First-principles data

Task: estimate the hybrid DFT (HSE06) result for cubic ScGaBr6 [Fm-3m].
Answer: CBM effective mass 0.24 m0

Task: estimate the hybrid DFT (HSE06) result for monoclinic Au2CdGeS3Se [Cm].
Answer: CBM effective mass 0.32 m0

Q: What does DFT (r2SCAN) give for monoclinic GaBr2I [C2/m] (at p = 4 GPa) (remark: doubtful)?
A: The CBM effective mass is 1.33 m0.

Measurements on unstrained BaO (phase not stated) find an electron mass of 0.86 m_e (500 to 700 K, polaron, Hall mobility).
Q: What does hybrid DFT (HSE06) give for rock-salt BaO [Fm-3m] ([001]–[110] shear strain: +1.5%) (remark: doubtful)?
A: The CBM effective mass is 0.49 m0.

Task: estimate the mBJ result for BaSrCa2P2O [I4mm].
Answer: CBM effective mass 0.36 m0

Task: estimate the OFR2 result for monoclinic MgGeO3 [P2_1/m] (at p = 3 GPa).
Answer: CBM effective mass 0.37 m0

Q: What does hybrid DFT (HSE06) give for trigonal Rb3BiAs6Se12 [P-3] (lattice fixed to that of K3BiAs6Se12)?
A: The CBM effective mass is 0.36 m0.

Q: What does EV93 give for monoclinic ordered Hg0.6Zn0.4Te [Cm]?
A: The CBM effective mass is 0.03 m0.

Task: estimate the hybrid DFT (HSE06) result for orthorhombic ordered SrSe0.25Te0.75 [Cmmm] (-1.2% uniaxial strain parallel to [100]) (remark: doubtful).
Answer: CBM effective mass 0.35 m0

Q: What does rVV10 give for C11H17NO3 [P1] (+0.75% uniaxial strain along [001]) (remark: doubtful)?
A: The CBM effective mass is 5.01 m0.

Q: What does optB88-vdW give for hexagonal CsZnP [P-6m2]?
A: The CBM effective mass is 0.14 m0.

Task: estimate the HISS+SOC result for triclinic AlAsSSe3 [P1].
Answer: CBM effective mass 0.58 m0

Task: estimate the DFT (r2SCAN) result for V2O5 [Pbam].
Answer: CBM effective mass 1.01 m0

Q: What does DFT (LDA) give for rhombohedral ScCd3AlO6 [R3m]?
A: The CBM effective mass is 0.24 m0.

Task: estimate the hybrid DFT (HSE06) result for Zr2SnSe6 [C2/m] (remark: doubtful).
Answer: CBM effective mass 0.69 m0

Task: estimate the DFT (r2SCAN) result for MgZnSe2 [P3m1] (+4.5% uniaxial strain along [0001]).
Answer: CBM effective mass 0.16 m0

Q: What does HISS give for orthorhombic Na3NbSe2Te2 [Fmm2]?
A: The CBM effective mass is 1.03 m0.

Task: estimate the PBEsol+D3 result for triclinic C4H15B11Br6Pb [P-1].
Answer: CBM effective mass 1.07 m0

Task: estimate the r2SCAN+rVV10 result for hexagonal ordered W0.5Mo0.5SSe [P-6m2].
Answer: CBM effective mass 0.59 m0

Task: estimate the DFT (r2SCAN) result for orthorhombic ZnGaNO [Pca2_1] (+1.5% uniaxial strain parallel to [100]).
Answer: CBM effective mass 0.18 m0

Task: estimate the MN12-SX result for 1T-HfSe2 [P-3m1] (+3% uniaxial strain along [0001]).
Answer: CBM effective mass 0.52 m0

Q: What does PBEsol+D3(BJ) give for triclinic C32H30O8S2 [P-1] (at p = 0.5 GPa) (remark: doubtful: the result may have an error that comes from the set-up or the analysis)?
A: The CBM effective mass is 4.14 m0.

Q: What does DFT (r2SCAN) give for monoclinic Ca2ZrSnO6 [Pm]?
A: The CBM effective mass is 0.37 m0.

Task: estimate the WC result for monoclinic ordered Cs0.5K0.5AuCl4 [C2] ([010]–[001] shear strain: +3%) (remark: doubtful).
Answer: CBM effective mass 7.13 m0